Task: estimate the r2SCAN result for orthorhombic FeRuP2 [#26].
Answer: heat of formation -0.5 eV/atom

Q: What does BEEF-vdW give for cubic Bi2Rh3S2 [#199]?
A: The N(E) within ~0.4 eV of EF is 0.510 states/eV per atom.

Task: estimate the r2SCAN result for Cu substituting for Ni in Mg3Ni4P4 [C2/m] (1 in 12).
Answer: N(E) within ~0.4 eV of EF 0.385 states/eV per atom

Task: estimate the rev-vdW-DF2 result for tetragonal AlZnCuPd (110) [#99] (12.9 Å thick film) (remark: doubtful: it includes the strain energy of another functional's geometry).
Answer: E_surf 1.3 J m-2

Task: estimate the PBEsol result for the point defect Bi_Te (site 4 of 8) in monoclinic Cd5Mg3Te8 [#6] (sublattice concentration 1/16) (remark: doubtful: the moment doesn't fit the electron count, so bands are partly filled on this k-mesh).
Answer: calculated maximum bandgap in the neighbourhood of the Fermi energy 0.624 eV and calculated HOMO-LUMO gap 0.000 eV

Q: What does r2SCAN give for the point defect Zr_Ca in cubic calcium fluoride [#225] (sublattice concentration 1/8)?
A: The net magnetic moment of the simulation cell (spin only) is 2 Bohr magnetons.

Task: estimate the r2SCAN result for tetragonal Pt2ZrSr (110) [#123] (12.0 Å thick film).
Answer: calculated bandgap 0.0 eV

Q: What does HSE06 give for the point defect Sb_Te (site 4 of 4) in monoclinic Zn5Hg3S4Te4 [#6] (sublattice concentration 1/8)?
A: The substitutional energy is 1.7 eV.

Q: What does r2SCAN give for the point defect V_Ni⁰ (site 1 of 3) in hexagonal Ni7Ti [#187] (periodic cell with 24 atoms)?
A: The N(E) within ~0.4 eV of EF is 1.033 states/eV per atom, the degree of spin polarisation around EF is -57.37 %, the net magnetic moment of the simulation cell (spin only) is 6.318 Bohr magnetons and the largest on-site spin moment is 0.719 Bohr magnetons.

Task: estimate the r2SCAN result for the point defect V_Al⁰ in tetragonal AlTiN2 [#122] (pure-element reservoirs, 32-atom supercell).
Answer: defect formation energy 1.7 eV

Task: estimate the PBEsol result for Se substituting for W in triclinic CuWO4 [P-1] (1 in 4) (remark: not the ground state).
Answer: substitutional energy 6.9 eV

Task: estimate the PBEsol result for cubic InAgPdHf (110) [#216] (9.3 Å thick film).
Answer: E_surf 1.5 J m-2